compound & symmetry & method & remark & E$_f$ [eV atom⁻¹] \\
\hline
rhombohedral GeO$_8$SiSn$_2$ & R3m, No. 160 & MACE-MPA-0+D3(BJ) (machine-learned potential) & - & -1.79 \\
Fe3Co2Mn & Cmmm & DFT-PBEsol & doubtful: it includes the strain energy of another functional's geometry & 0.06 \\